First-principles data

When the (112̄0) surface of ZnIrLa [P6̄m2, No. 187] (4.3 Å thick film) is calculated with PET-OMat-S (machine-learned potential), the E_surf is 0.74 J/m2.
We ran r2SCAN+rVV10 on Ta2Ru3Al [P4/mmm] and found that its density of states within about 0.2 eV of the Fermi energy is 0.747 states/eV per atom.
When a neutral Ge vacancy (site 3 of 4) in Rh3IrGe4 [Pm] (32-atom cell) is calculated with HSE12s, the density of states within about 0.4 eV of the Fermi energy is 0.372 states/eV per atom.
We ran DFT-HSE06 on a (100) film of Cs2MoOF5 (about 10 Å thick ({110} on the underlying cubic axes), with Cl for the outermost F) and found that its magnetic moment per atom is 0.11 μ_B/atom.
We ran DFT-PBEsol on the neutral calcium vacancy (V_Ca) in Bi₂Ca₂RbCs [P4mm, No. 99] (calculated in a cell of 24 atoms) (remark: doubtful: the moment doesn't fit the electron count, so bands are partly filled on this k-mesh) and found that its total magnetic moment per cell is 1.508 μ_B and its largest local spin magnetic moment μ_spin is 0.194 μ_B.
When the (100) surface of ZnHg₂Te₃ [I4̄m2, No. 119] (11.2 Å thick film) is calculated with r2SCAN+D3(BJ), the ionization energy is 5.07 eV.
When RhCoV₃Nb₃ [R3, No. 146] is calculated with DFT-r2SCAN, the aggregate shear-wave velocity VS is 3.369 km s⁻¹ and the Debye temperature from elastic constants is 456.9 K.
We ran HSEsol on the (100) surface of WTi₅Ge₂Si₂ [Cmmm, No. 65] (7.1 Å thick film) and found that its work function is 3.93 eV.